Calculated properties

tetragonal Pt3PbSn5 (P4/nmm, tetragonal) was studied in DFT (r2SCAN), where its crystallographic density Dx equals 11.03 g/cm3, its formation energy ΔEcp relative to the most competing phases equals 25 meV atom⁻¹, its atomization energy per atom equals 4.42 eV per atom and its electronic density of states at the Fermi level N(EF) equals 0.33 per eV per atom.
monoclinic CsNaC8Bi4Se2 (C2/m, monoclinic) was studied in r2SCAN+rVV10, where its crystallographic density Dx equals 5.61 g/cm3, its formation energy ΔEcp relative to the most competing phases equals 84 meV atom⁻¹, its atomization energy per atom equals 5.18 eV per atom and its electronic density of states at the Fermi level N(EF) equals 0.08 per eV per atom.
triclinic La4Sc4PS10Cl (P1, triclinic) was studied in DFT (r2SCAN), where its crystallographic density Dx equals 4.03 g/cm3, its formation energy ΔEcp relative to the most competing phases equals 50 meV atom⁻¹ and its atomization energy per atom equals 5.62 eV per atom.
orthorhombic YGe (Pnma, orthorhombic) was studied in DFT (r2SCAN), where its crystallographic density Dx equals 5.91 g/cm3, its formation energy ΔEcp relative to the most competing phases equals -34 meV atom⁻¹, its atomization energy per atom equals 4.97 eV per atom and its electronic density of states at the Fermi level N(EF) equals 0.41 per eV per atom.